When thermal-mode ALD Co on Co(0001) (precursor: CoCl2, co-reactant: B2H6) (doses: 10 Pa for 2 s then 100 Pa for 10 s, with 5 s purges) is calculated with a mean-field microkinetic model on r2SCAN+rVV10//rev-vdW-DF2 (worse than guessing on published processes) (remark: this model missed its lab check; growth may be false or begin too cold, as the functionals may put it too far downhill; saturation is unsure, as dense layers rebuild the surface; unlimited, CVD-like growth from an endless supply of gas, with solid CoCl2 favoured; growth counts as unlimited only by its amount, and may be saturated), the net areal density of Co atoms added per cycle at 200 °C is 37 atoms/nm².
When thermal Co(iPr-amd)2–SiH3N(CH3)2 ALD of CoSi2 onto a CoSi2(110) slab terminated by both Co and Si (doses: 10 Pa for 2 s then 100 Pa for 10 s, with 5 s purges, iPr-amd: N,N'-diisopropylacetamidinate) is calculated with a mean-field microkinetic model on RPBE//rev-vdW-DF2 (worse than guessing on published processes) (remark: this model missed its lab check; the precursor already loosens a ligand as it lands; the model has no sink for the precursor's carbon, so any that stays limits growth; the precursor may be bound too weakly, as this method favours another spin; no growth of CoSi2, with solid C favoured; that may be false, as this functional puts deposition too far uphill; not yet steady), the net areal density of Co atoms added per cycle at 200 °C is 0.0072 atoms/nm² and the net areal density of Si atoms added per cycle at 200 °C is 0.014 atoms/nm².